Crystal; Symmetry; Theory; Average volume per atom [Å3/atom]
Hf4 Ir1 Re1 Rh2; P4/mmm, no. 123; DFT-r2SCAN; 17.2